compound	case	functional	IAO charge on the central Si atom [e]	IAO charge on the leaving Ge [e]
second intermediate in the cleavage of the Si–Ge bond of the SiGe cluster model Si(GeH3)(OH)2-GeH3 by OH⁻ in aqueous solution	no further explicit waters, etchant at 1 mol/L, associative path; at this point: with the bond broken and a new group on the center	ωB97M-V/SMD//B3LYP-D4	1.59	-0.41
intermediate in the aqueous cleavage of the Si-Ge bond of SiH2(OH)-GeH3 (a cluster model of SiGe) by water (helped by H3PO4)	3 further explicit waters, etchant at 1 mol/L, direct path with no adduct; at this point: with the bond broken and a new group on the center	ωB97M-V/SMD//B3LYP-D4	1.38	-0.32